Task: estimate the r2SCAN result for ZrNb2Bi (P4/nmm, tetragonal).
Answer: ρ 8.83 g cm⁻³, energy relative to the most stable decomposition products 163 meV per atom, atomization energy per atom 5.29 eV atom⁻¹ and density of states at the Fermi energy 0.94 per eV per atom

Q: What does r2SCAN give for Ag3Sc2V3O12 (Ia-3d, cubic)?
A: The ρ is 4.92 g cm⁻³, the energy relative to the most stable decomposition products is 16 meV per atom and the atomization energy per atom is 5.61 eV atom⁻¹.

Task: estimate the PBEsol result for Sc5Hf3 (P-6m2, hexagonal).
Answer: ρ 7.03 g cm⁻³, energy relative to the most stable decomposition products 22 meV per atom and density of states at the Fermi energy 1.52 per eV per atom

Task: estimate the r2SCAN result for Ni2W(CN)8 (I4/mcm, tetragonal).
Answer: ρ 2.27 g cm⁻³, energy relative to the most stable decomposition products 420 meV per atom and atomization energy per atom 5.79 eV atom⁻¹